First-principles data

We ran HSE on tetragonal PbBiO2I (I4mm) and found that its net moment is 0.0 μB/atom.